We ran r2SCAN meta-GGA on a boron interstitial defect (Bᵢ) in N5 Ta4 in I4/m (most stable site, B next to 3 N) (remark: rough, from a coarse k-mesh) and found that its defect relaxation volume is 5.2 Å^3.

When an ordered monolayer of the carboxylic acid C7HF5O2 (R-COOH → RCOO* + ½ H2, R = pentafluorophenyl) on adsorbate-free Ta(110) surface (3.72 molecules per nm², 2 per cell) is calculated with r2SCAN+rVV10 on rev-vdW-DF2 geometries (remark: this kind of calculation missed its lab check; such changes were mostly too negative; a carboxylate has bent over, and binds through its carbon too), the work function shift ΔΦ on coating is -0.09 eV.

We ran r2SCAN+rVV10 on a gain peak (mostly the symmetric C-H stretch of CH3 bonded to Al) in the infrared difference spectrum (after less before, reacting groups only, field normal to the surface, 20 cm-1 line width) of the step Si-H* + AlMe3 → Si-AlMe2* + CH4 on H/Si(100)-(2×1) at 1 ML coverage (one H on each dimerized Si) (1.2 nm² cell) (remark: not checked against measurements; the product may have lower forms) and found that its IR intensity gain per cell, expressed as a single line of equal peak height is 3.7 km/mol.

We ran r2SCAN meta-GGA on an In atom (with a share of the trapped electrons; neighbours O at 2.13, 2.24, 2.32 and 2.38 Å; nearest metal In at 2.84 Å; 3.28 Å from the defect) at interstitial H (charge -1; as a hydroxyl; nearest metals In at 2.7 Å, Zn at 2.7 Å, Ga at 2.8 Å, Zn at 2.8 Å and Zn at 3.3 Å) in amorphous In-Ga-Zn-O (In:Ga:Zn = 5:1:6) (remark: a learned potential made the glass; it may ionize in a larger cell; metals trap two of the electrons, and in HSE06 such forms are almost never as stable as charge +1) and found that its excess s-electron population in the atomic sphere over that of the same atom in the absence of the defect is 0.19.